Calculated properties

HSE run on hexagonal Ag₅Sn intermetallic in P6̄2m, hexagonal, under biaxial strain of -2% in the (0001) plane finished: N(E) within ~0.2 eV of EF = 0.269 states/eV per atom, average of the two in-plane principal stresses (tension taken as positive) = -3.641 GPa
SCAN run on tetragonal SrPd₂As₂ (strontium palladium arsenide) in I4/mmm, tetragonal finished: E_f = -0.9 eV per atom